Formula & Case & Theory & Remark & Net spin moment (charge state 0) [μB] & Length of the O atom's shortest bond, to O (charge state 0) [Å] & Intrinsic atomic orbital (IAO) charge of the O atom (charge state 0) [e] \\
\hline
interstitial O near the interface of amorphous HfO2 on amorphous InGaZnO4 & 1.6 Å into the amorphous InGaZnO4 from interface 1, bonded to 1 In + 1 O + 1 Zn at charge 0, bonded to 1 Hf + 1 In + 1 Zn at charge -2 & DFT-HSE06 & one site in one model & 0.00 & 1.473 & -0.56 \\